| formula | space group | method | result |
|---|---|---|---|
| CaF$_4$Sn | P4/mmm | r2SCAN | lattice mismatch strain on Si(001) (best symmetry-preserving match) 2.7 %; misfit strain for the best simple symmetry-preserving match to Si(001) 2.7 %; in-plane strain for the best simple epitaxial match to the silicon (001) substrate 2.7 % |
| luzonite AlAs$_4$Ga$_3$ | - | r2SCAN | lattice mismatch strain on Si(001) (best symmetry-preserving match) 4.0 %; MCIA on the silicon (001) substrate for mismatch up to 2% 133 Å²; misfit strain for the best simple symmetry-preserving match to Si(001) 3.99 %; in-plane strain for the best simple epitaxial match to the silicon (001) substrate 4.0 % |
| pyrochlore Hf$_2$O$_7$Y$_2$ | Fd$\bar{3}$m | r2SCAN | lattice mismatch strain on Si(001) (best symmetry-preserving match) 4.1 %; misfit strain for the best simple symmetry-preserving match to Si(001) 4.1 %; in-plane strain for the best simple epitaxial match to the silicon (001) substrate 4.1 % |
| BaCu$_2$O$_2$ | I4$_1$/amd | r2SCAN | lattice mismatch strain on Si(001) (best symmetry-preserving match) 5.0 %; MCIA on the silicon (001) substrate for mismatch up to 2% 133 Å²; misfit strain for the best simple symmetry-preserving match to Si(001) 5.0 %; in-plane strain for the best simple epitaxial match to the silicon (001) substrate 5.0 % |